{"formula": "the reaction NHNH* → NHN* + H* on Ru(10-15)", "xc": "r2SCAN+rVV10//rev-vdW-DF2", "remark": "not checked against measurements", "reaction energy at infinite separation of the adsorbed species [eV]": -0.52}
{"formula": "methylated amorphous SiO2 with 2.8 Si-CH3/nm² and 1.4 OH/nm² (model of SiOCH)", "case": "reaction O-H* + Ru(EtCp)2 → O-Ru(EtCp)* + EtCpH (Ru(EtCp)2 = bis(ethylcyclopentadienyl)ruthenium) at a full inhibitor layer of (tert-butyl)(dimethylamino)dimethylsilane (bound by SiMe2(tBu)(NMe2) + H* → SiC6H15* + C2H7N; 0.7 per nm²), 1.45 nm² supercell", "xc": "r2SCAN+rVV10", "remark": "not checked against measurements; one patch of a glass that a learned potential made; the slab may have a lower form", "E_TS − E(separated reactants) [eV]": 1.81, "energy barrier with respect to the adsorbed state [eV]": 2.62, "TS energy on the inhibited surface relative to that on the uninhibited surface, each at its best site [eV]": 0.62, "ΔE_rxn (separated reactants → adsorbed products) [eV]": 1.00, "energy of the separated products relative to the separated reactants [eV]": 2.48}
{"formula": "Pca2_1 Hf0.5Zr0.5O2:(Y,Gd) with 6.25% Y and 6.25% Gd on the cation sublattice and 3.12% charge-compensating V_O on the O sublattice", "case": "stress-free, Hf14Zr14Y2Gd2O62 SQS supercell, one configuration", "xc": "DFT-HSE06", "one third of the trace of the static dielectric tensor at fixed strain": 23.8, "ε_11^S (static, a = long axis)": 20.1, "ε_b at fixed strain (static)": 23.9, "polar-axis (c) static dielectric constant, strain-clamped": 27.4}
{"formula": "the reaction CH3C(C)CH2* → CH2C(C)CH2* + H* on Mo/N-terminated β-Mo2N(001)", "xc": "rev-vdW-DF2", "remark": "not checked against measurements", "reaction energy at infinite separation of the adsorbed species [eV]": -0.52}
{"formula": "amorphous MoO3 surface bearing 4.1 OH groups per square nanometer, a model of the native oxide on Mo metal", "case": "reaction C3H9Si* + H2O → C3H10OSi + H* at a full inhibitor layer of (dimethylamino)trimethylsilane (bound by SiMe3(NMe2) + H* → SiC3H9* + C2H7N; 2.7 per nm²), 1.46 nm² slab cell, gas phase at 10 Pa", "xc": "transition-state theory on HSE06-D3(BJ)//r2SCAN+rVV10", "remark": "r2SCAN+rVV10 missed its lab check on layers' densities and losses; an approximate top, which may be no true saddle; one patch of a glass that a learned potential made; with estimated vibrations", "decadic logarithm of the rate coefficient in s⁻¹ for reaction out of the adsorbed state at 250 °C": -1.0}
{"formula": "ferroelectric orthorhombic hafnium(IV) oxide", "case": "K at an interstitial site", "xc": "DFT-r2SCAN", "remark": "this charge state isn't settled", "minimum K–O interatomic distance in charge state -1 [Å]": 2.27}
{"formula": "initially bare Cu(110), after adsorbing 11.2 F per nm²", "case": "0.72 nm² cell", "xc": "r2SCAN+rVV10", "remark": "a rebuilt layer, which a real surface needn't reach; from a provisional projection", "⟨ICOHP⟩ of F–Cu bonds, added F bound to 3 Cu [eV]": -1.15, "ICOBI_avg (F–Cu) for added F with 3 F–Cu bonds": 0.13}
{"formula": "F⁺ fragment ion production via e⁻ + TiF(OH)3 → Ti(OH)3 + F⁺ + 2e⁻ in the gas phase", "xc": "B2GP-PLYP-D3(BJ)//ωB97X-D3(BJ)", "remark": "not checked against measurements", "thermochemical onset at 0 K [eV]": 23.17}
{"formula": "gas-phase dissociative ionization e⁻ + SiH3(tBu) → SiH2(tBu) + H⁺ + 2 e⁻", "xc": "PBE0-D3(BJ)//ωB97X-D3(BJ)", "remark": "not checked against measurements", "thermochemical onset at 0 K [eV]": 17.36}
{"formula": "bare Mo(110) slab", "case": "reaction Mo(MeCp)(CO)2(NO) → O* + C8H7MoNO2* (Mo(MeCp)(CO)2(NO) = dicarbonyl(methylcyclopentadienyl)(nitrosyl)molybdenum) at a full inhibitor layer of acetic acid (bound by AcOH → C2H3O* + O* + ½ H2; 3.9 per nm²), 1.54 nm² slab cell, gas phase at 10 Pa", "xc": "transition-state theory on optB88-vdW//r2SCAN+rVV10", "remark": "not checked against measurements; from a constrained structure, not a true saddle; with estimated vibrations", "log10 of the reverse rate constant in s⁻¹ at 250 °C": -9.7, "log10 of the reaction probability per surface collision at 250 °C": 0.0}
{"formula": "gas-phase dissociative ionization e⁻ + GeMe3(SiH3) → GeMe2(SiH3)⁺ + CH3 + 2 e⁻", "xc": "r2SCAN-D4//ωB97X-D3(BJ)", "remark": "not checked against measurements", "thermochemical onset at 0 K [eV]": 9.62}
{"formula": "gas-phase dissociative electron attachment e⁻ + WO2(OH)(OtBu) → WO2(OtBu)⁻ + OH", "xc": "B2GP-PLYP-D3(BJ)//ωB97X-D3(BJ)", "remark": "not checked against measurements", "thermochemical onset at 0 K [eV]": 3.21}
{"formula": "Pt filling a single Rh vacancy 3.3 Å beneath the MnP-type RhSi(011) surface with Si termination", "case": "lattice constants ordered b < a < c", "xc": "RPBE on rescaled rev-vdW-DF2 geometries", "remark": "the same calculation in rev-vdW-DF2 missed its lab check on pure metals", "formation energy of substitutional Pt on the Rh site (referenced to the elemental solids) [eV]": 0.12}
{"formula": "amorphous In2O3", "case": "nearest metal to an H on metal at an O vacancy holding one H (charge +1)", "xc": "r2SCAN ΔSCF", "remark": "not checked against measurements; a learned potential made the glass; some sites include a lasting rearrangement of the glass", "1σ scatter in ΔE_B(In 3d) over 12 sites where the atom is In [eV]": 0.23}
{"formula": "Ga2IrLi", "sg": "Fm-3m, No. 225", "case": "single-crystalline, specularity parameter p = 0, average over crystal orientations", "xc": "r2SCAN with spin–orbit coupling + a Boltzmann size-effect model", "remark": "not checked against measurements; its bulk resistivity comes from a calculation that missed its lab check", "ρ_film (5 nm, 295 K) [μΩ cm]": 28.1, "ρ_film (10 nm, 295 K) [μΩ cm]": 23.7, "ρ_film (20 nm, 295 K) [μΩ cm]": 21.5, "ρ_film (50 nm, 295 K) [μΩ cm]": 20.2}
{"formula": "removal of one chlorine atom from an isolated GaCl2(NSi2H6) molecule to leave GaCl(NSi2H6)", "xc": "B2GP-PLYP-D3(BJ)//ωB97X-D3(BJ)", "remark": "not checked against measurements", "BDE at 0 K [eV]": 4.25}
{"formula": "wurtzite AlN in which Be replaces 12.5% of the cations and 4.17% of the N sites are left vacant for charge compensation", "case": "zero external stress, random alloy modelled by one Al42Be6N46 SQS, no domain walls", "xc": "DFT-PBEsol", "remark": "the same calculation in r2SCAN+rVV10 missed its lab check", "piezoelectric coefficient d33 [pm/V]": 6.5, "piezoelectric coefficient d31 [pm/V]": -2.7, "piezoelectric coefficient d15 [pm/V]": -3.0, "clamped-film piezoelectric coefficient d33,f along c [pm/V]": 4.78}
{"formula": "isolated neutral K–Sc atom pair", "case": "lowest electronic state found, relative to the separated-atom limit", "xc": "scalar-relativistic CCSD(T)", "remark": "not checked against measurements; less sure, as one determinant describes the pair poorly", "interaction energy at a separation of 0.6 Å [eV]": 532.5}
{"formula": "vanadium on Mo's site beside an adatom of H in free-standing monolayer 2H-MoS2", "xc": "DFT-HSE06", "remark": "such values missed their lab check", "donor level (0/+) above E_v [eV]": -0.15, "donor level (0/+) below E_c [eV]": 2.37, "charge-state transition energy E(+1/0) on the absolute vacuum scale [eV]": -6.53, "acceptor level (−/0) above E_v [eV]": 2.12, "acceptor level (−/0) below E_c [eV]": 0.10, "charge-state transition energy E(0/-1) on the absolute vacuum scale [eV]": -4.26}
{"formula": "IGZO", "sg": "R3m, No. 160", "case": "Nb replacing Ga, at the chemical-potential limit giving the lowest formation energy, Δμ(Nb) = -2.75 eV, Δμ(Ga) = -0.8 eV (elemental references)", "xc": "r2SCAN with HSE06 band edges", "remark": "not checked against measurements", "defect formation energy of the +2 charge state for E_F at the valence band edge [eV]": -4.34, "defect formation energy E^f for a mid-gap Fermi level [eV]": -1.31}
{"formula": "gas-phase dissociation YCl2(NEtMe) → YCl2 + NEtMe", "xc": "PBE0-D3(BJ)//ωB97X-D3(BJ)", "remark": "not checked against measurements", "BDE at 0 K [eV]": 3.66}
{"formula": "GaN(0001), with three Cl for every four top Ga atoms", "case": "etch step *GaCl + HCl(g) → *GaCl-Cl + H (on 1 N) (HCl splitting its H-Cl bond), one N at the site coordinated before the step to Ga at 1.93, 1.94, 1.95 and 1.98 Å, 1.05 nm² simulation cell", "xc": "rev-vdW-DF2//r2SCAN+rVV10", "remark": "not checked against measurements; a higher saddle may lie on the way; a lower path may exist; the polar slab has an unscreened field; the saddle covers only a later part of the step; the saddle covers only part of the step", "energy barrier for the back reaction [eV]": 0.98}
{"formula": "beta-trisilicon tetranitride", "sg": "P6_3/m, No. 176", "case": "C replacing Si, charge -2, atom: Si with 4 N at 1.72 to 1.90 Å and 1 C at 1.94 Å, 1.9 Å from the defect", "xc": "r2SCAN ΔSCF", "remark": "such values missed their lab check; the frozen core may make Si's shifts 10 to 20% too large", "binding-energy shift of the Si 2p photoemission peak from its position in the defect-free material [eV]": -1.93, "initial-state Si 2p binding-energy shift with respect to the pristine crystal [eV]": -1.70, "final-state contribution to the Si 2p core-level shift relative to the perfect crystal [eV]": -0.23}
{"formula": "adsorbate-free AlAs(110)", "case": "reaction Zn (adatom) + Al (top layer) → Zn (top layer) + Al (adatom) (an adatom's exchange into the top layer), 1.36 nm² surface cell", "xc": "r2SCAN+rVV10", "remark": "not checked against measurements", "energy of reaction [eV]": 0.87, "ΔE_r (product at best site found) [eV]": 0.14}